When Sr$_2$CuAu$_3$Sb$_4$ in P-4m2 is calculated with r2SCAN+rVV10, the Sr 4d PDOS at E$_F$ (states/eV/Sr atom) is 0.18, the Cu 3d PDOS at E$_F$ (states/eV/Cu atom) is 0.12, the Au 5d PDOS at E$_F$ (states/eV/Au atom) is 0.11, the Sb 5s PDOS at E$_F$ (states/eV/Sb atom) is 0.039 and the Sb 5p PDOS at E$_F$ (states/eV/Sb atom) is 0.41.